DFT results

Formula	Symmetry	Theory	Result
AsOF	Cc	r²SCAN+rVV10	lattice constant a 4.549 Å; lattice constant b 9.199 Å; lattice constant c 4.556 Å
K3WO3F3	R3	DFT-r2SCAN	lattice constant a 6.230 Å; lattice constant c 15.27 Å